crystal & space group & case & experiment & functional & remark & result \\
\hline
WNb4Te2S2 & C2/m & - & - & r²SCAN+rVV10 & - & density 8.65 g/cc; cohesive energy Ec 5.80 eV atom⁻¹; DOS at EF 0.527 per eV per atom \\
Tc2ZrSb(110) & Fm-3m & - & - & RPBE & on (110), nearest to Tc and Zr & activation barrier Ea for dissociating gaseous N2 on the surface, calculated with the RPBE functional 0.05 eV \\
PdNa2As2 & Cmcm & - & - & HSE06 & - & theoretical direct gap Eg^dir 1.08 eV \\
Be3SrO4 & P-62c & - & - & r2SCAN & - & theoretical band gap 4.7 eV \\
In3La(211) & Pm-3m & - & - & r2SCAN & - & work function 3.6 eV \\
ScGeSbO6 & P321 & - & - & r2SCAN & - & formation energy from the elements -2.3 eV atom⁻¹ \\
TiO2 (titania) & P4/nmm & - & TiO2 (phase not stated): formation enthalpy -944.7 kJ/mol (298 K) & r²SCAN+D4 & - & formation energy from the elements -3.1 eV atom⁻¹ \\
AuThN & R-3m & - & - & r²SCAN+D4 & - & volume per atom 21 A^3/atom \\
Ba3SiO5 (tribarium silicate) & I4/mcm & ion: Li, by: interstitial & - & the learned potential PET-MAD (on structures that it relaxed and DFT didn't) & - & migration energy of interstitial lithium from a machine-learned potential 0.54 eV; energy barrier for interstitial lithium migration in three dimensions from a machine-learned interatomic potential 0.94 eV \\
Co4FeMnGe2(100) & P4/mmm & - & - & RPBE & - & O adsorption energy (RPBE) -0.31 eV \\
alpha-sodium hydroxide & - & - & formation enthalpy -1.47 eV/atom (rhombic, 298 K) & r2SCAN & - & formation energy from the elements -1.4 eV atom⁻¹ \\
double perovskite Sr2AlTaO6 & Fm-3m & (100) surface, against: InP & - & r2SCAN & - & ionisation energy IE at the slab's level of DFT 5.24 eV; electron affinity calculated with the slab's functional 1.05 eV \\
Cu2Hf & I4/mmm & - & - & r2SCAN & - & formation energy from the elements -0.1 eV atom⁻¹ \\
ZrNF (zirconium nitride fluoride) & Fdd2 & - & - & r2SCAN & - & K0 161 GPa \\
alpha-sodium cobalt oxide & - & - & - & r2SCAN & - & K0 160 GPa \\
Pd3LaSe4 & Pm-3n & - & - & r²SCAN+rVV10 & - & density 7.35 g/cc; ΔE vs. competing phases -1 meV atom⁻¹; cohesive energy Ec 4.53 eV atom⁻¹; DOS at EF 0.41 per eV per atom \\
CsRbH2 & Fm-3m & - & - & PBEsol & - & temperature coefficient of the bandgap dE_g/dT around 300 K, excluding thermal expansion 0.221 meV/K; ε∞ (PBEsol) 3.6; total (electronic + ionic) dielectric constant calculated with PBEsol 14.3; mean energy of the infrared-active phonon modes at the PBEsol level 81 meV \\
Br–Si–O–Si(NH)(O)–Br dimer structure under +2% strain & - & - & - & VASP (PBE, half hole) & - & O 1s binding energy shift -0.66 eV; ΔBE(Si 2p, right atom) 3.08 eV \\
H in Ti-doped Cu (1000 ppm Ti, 275 °C) & - & - & - & PBE & - & migration energy 0.355 eV; trap binding energy Eb 0.177 eV \\
LiAsO3 & C2/c & (100) surface, another cut & - & r²SCAN+rVV10 & - & surface energy γ 1.1 J m-2 \\
14 µm of 3C-BN, doped to 2e15 cm⁻³ & - & - & - & PBEsol & - & energy above the parent binary compounds 0.0 meV atom⁻¹ \\
NiSc3C4(001) & Immm & - & - & learned potential, on a structure that it relaxed and DFT didn't & - & MLIP adsorption energy of N (MLIP-relaxed structure, no DFT relaxation) -0.72 eV \\
GeO (germanium(II) oxide) & Pca21 & - & GeO (phase not stated): formation enthalpy -261.9 kJ/mol (298.15 K, brown form) & vdW-DF3-opt2 & - & formation energy from the elements -1.3 eV atom⁻¹ \\
PdSm2BaO5 & P4/mbm & - & - & r2SCAN & 4f moments left out & total magnetic moment per atom 0.0 μB/atom \\
ZrTe3 (zirconium tritelluride) & P21/m & - & density 6970 kg/m³ & rev-vdW-DF2 & - & density 6.76 g/cc; ΔE vs. competing phases -28 meV atom⁻¹; DOS at EF 0.31 per eV per atom \\
TiZr2HgS6 & R-3m & - & - & r2SCAN & - & density 4.25 g/cc; ΔE vs. competing phases 40 meV atom⁻¹; cohesive energy Ec 4.91 eV atom⁻¹; DOS at EF 0.10 per eV per atom \\
NiCaSi(101) & Pnma & no spin & - & r2SCAN & - & work function 2.4 eV \\
Al8Cr4Er & I4/mmm & - & - & r2SCAN & 4f moments left out & total magnetic moment per atom 0.0 μB/atom \\
Ca2Ir & P42/mnm & - & - & PBE & - & total magnetic moment per atom 0.0 μB/atom \\
PaB2(10-11) & P6/mmm & - & - & PBE & - & work function 3.2 eV \\
NiYSi2 & Cmcm & - & - & r2SCAN & - & formation energy from the elements -0.9 eV atom⁻¹ \\
GaP (dopant: Mg, doping level: 7×10¹³/cm³, strain: +0.42%) & - & - & - & VASP (PBEsol) & - & dopant binding energy EB 44.6 meV; freezeout temperature 60.7 K \\